According to r2SCAN+rVV10, the AlN (0001)B/hexagonal GaN (0001)A interface, fit 3 has a work of separation of 6.26 J/m², a shortest distance across of 1.92 Å and an interface dipole of -0.806 eV.

At the r2SCAN+rVV10 level, the ScN (100)/MgCN2 (01-12) interface shows a work of separation of 1.02 J/m², a shortest distance across of 2.30 Å and an interface dipole of -0.0153 eV.

At the r2SCAN+rVV10 level, the InAs (111)A/MgBe2N2 (0001) interface shows a work of separation of 0.505 J/m², a shortest distance across of 2.73 Å and an interface dipole of 0.725 eV.

According to r2SCAN+rVV10, F-43m CuCl(100) on Cmce Bi2TeO6(010) has a work of separation of 1.07 J/m², a shortest distance across of 1.90 Å and an interface dipole of -0.251 eV.